Computed values

We ran DFT-PBEsol on a neutral Zr monovacancy (VZr) in ordered Hf0.5Zr0.5C (Pmmn) (32-atom host supercell) and found that its mean outward shift of the defect site's first shell of neighbours is 0.091 Å and its largest shift of a host atom is 0.097 Å.
When Ni3Sn2Sb2 (C2/m) is calculated with DFT-r2SCAN, the density of states within about 0.2 eV of the Fermi level is 0.411 states/eV per atom.